DFT results

formula; case; functional; Al-Cl distance in the transition state (breaking bond) [Å]; magnitude of the transition state's imaginary frequency (rigid slab) [cm-1]; net Bader charge on the adsorbate in the transition state [e]; zero-point correction to the forward barrier [eV]
the reaction AlCl3* → AlCl2* + Cl* on Al/Ir-terminated IrAl(110) precovered with 2.9 PF3 per nm²; 1.02 nm² cell; rev-vdW-DF2; 3.27; 17; -0.05; -0.01